Computed values

Ca3Zn2Ga (P4/mmm), +0.5% biaxial strain in the (100) plane by GGA-PBEsol → lowest optical phonon frequency at Γ (imaginary shown as negative) 84.69 cm⁻¹
AgYS2 (I41/amd) by optB88-vdW → harmonic average of the effective mass of holes over crystal directions 0.509 mₑ
ZnAl2Te4 (I-4) by r²SCAN → cell volume per atom 31.1 Å³ per atom
MoPtS2Se2 (P-6m2) by GGA-PBEsol (remark: doubtful: it includes the strain energy of another functional's geometry) → enthalpy of formation -0.25 eV atom⁻¹
ScBi2O4Br (P4/mmm) by r²SCAN → computed bandgap energy 2.08 eV
K2PdH6 (Fm-3m) by GGA-PBEsol (remark: doubtful) → harmonic average of the effective mass of holes over crystal directions 2.558 mₑ
TaNbWMo (I4/mmm), -1% biaxial strain in the (001) plane by r²SCAN (remark: without LO-TO splitting) → highest-frequency Γ mode without LO–TO splitting 253 cm⁻¹
TaMoN2 (P321) by PET-OMAD-S (machine-learned potential) → lowest optical phonon frequency at Γ (imaginary shown as negative) 116.3 cm⁻¹
ZrTaGa (Imma) by HSE06 → lowest optical phonon frequency at Γ (imaginary shown as negative) 86.92 cm⁻¹
TiNi5 (Cmmm), -2% uniaxial strain along [001] by HSE06 → density of states within about 0.2 eV of the Fermi energy 0.476 states/eV per atom, E_strained − E_unstrained 2.447 meV atom⁻¹, uniaxial tensile stress (negative in compression) -3.321 GPa
CdMg3ZnS2Te3 (Cm), -1.6% biaxial strain in the (001) plane by GGA-PBEsol → computed bandgap energy 1.09 eV
AgHS (Aem2), -0.75% biaxial strain in the (100) plane by LDA (remark: doubtful: it relaxed to a cell whose proportions differ from the given one's by over 8%) → computed direct gap Eg,dir 1.961 eV
LiLuZn (P-62m) by GGA-PBEsol → lowest optical phonon frequency at Γ (imaginary shown as negative) 83.19 cm⁻¹
Ca4O4Br3Cl (Cm) by MACE-MPA-0+D3(BJ) (machine-learned potential) → polycrystalline shear modulus in the Voigt-Reuss-Hill approximation 14.72 GPa, VRH-averaged elastic modulus E 37.04 GPa, maximum zone-centre phonon frequency ω_max of the modelled cell 960.5 cm⁻¹, E_mix (ref. CaOCl and CaOBr, both C2/m) 1.138 meV atom⁻¹, ν (Hill average) 0.258
Cu2Ga (P-3m1) by HSE06 (remark: without LO-TO splitting) → highest-frequency Γ mode without LO–TO splitting 205 cm⁻¹
CdHg2Te3 (Cmc2_1) by HSE06 → cell volume per atom 35.4 Å³ per atom
zinc peroxide (Pa-3), +0.5% biaxial strain in the (110) plane by LDA → computed direct gap Eg,dir 2.280 eV
Zr3TaC2N2 (R-3m), -1.5% biaxial strain in the (0001) plane by r²SCAN → lattice parameter a 3.193 angstrom, unit cell dimension c 32.09 angstrom, mass per unit volume 8.910 g/cm³, average nearest-neighbor distance 2.263 angstrom, shortest C–neighbor distance in the first coordination shell 2.237 angstrom, first-shell C bond distance (max.) 2.287 angstrom
In3AlPNSb2 (Pm) by BEEF-vdW → enthalpy of formation -0.06 eV atom⁻¹
RbLaF4 (P4/mmm) by r²SCAN (remark: doubtful) → harmonic average of the effective mass of holes over crystal directions 2.835 mₑ
Nb6RhPt (Pm-3) by HSE06 → computed bandgap energy 0.00 eV
K3LiO2 (Pn-3m) by r²SCAN (remark: doubtful: the cell and its end members may not have kept one structure) → E_mix (ref. Li2O and K2O, both Fm-3m) 261.2 meV atom⁻¹
V2CuCS2 (P3m1) by LDA (remark: doubtful: it includes the strain energy of another functional's geometry) → enthalpy of formation -0.72 eV atom⁻¹
LaBiO2Te (I4mm), on the lattice of LaYO2Te by sX-LDA → computed bandgap energy 1.44 eV